## Cs2CuPSe4 in C2, #5
r2SCAN results
optical permittivity ε_opt: 4.69

## L12 LuPt3 in Pm-3m
r2SCAN results
net magnetic moment μ: 0.00 μB per atom